Simulation summary

## corundum-type Ga₂O₃, Fᵢ, charge state -1, free-carrier scattering neglected, defect concentration 1 × 10²⁰ cm⁻³
HSE06 (partly with r2SCAN force constants) + T-matrix and Boltzmann transport results
remark: the same calculation in r2SCAN missed its lab check on dopants that give free carriers; the defect's scattering is probably a little low
average rate of phonon scattering by defects at 1.5 THz: 0.80 ns⁻¹
average rate of phonon scattering by defects at 2 THz: 2.6 ns⁻¹
average rate of phonon scattering by defects at 3 THz: 22 ns⁻¹
average rate of phonon scattering by defects at 4 THz: 70 ns⁻¹
average rate of phonon scattering by defects at 6 THz: 94 ns⁻¹
average rate of phonon scattering by defects at 8 THz: 95 ns⁻¹